Computed values

Formula & Symmetry & Case & Method & Ionization potential (IP) [eV] \\
\hline
KAgBr2 (10-10) surface & P-3m1 & 11.0 Å thick film & PBE+D3 & 5.4 \\